compound & space group & case & method & volume per atom [A^3/atom] \\
\hline
Cs$_3$H$_2$F & Cmmm & - & PBEsol & 28.7 \\
Mn$_3$Se$_4$ & P6$_3$/m & spin-restricted & PBEsol & 16.8 \\
CaSn$_2$Te$_3$ & P-3m1 & +2% (0001) biaxial strain & HSE06 & 33.3 \\
B6PBi3Sb2 & P3m1 & +1.6% uniaxial strain along [1-100] & r2SCAN & 18.5 \\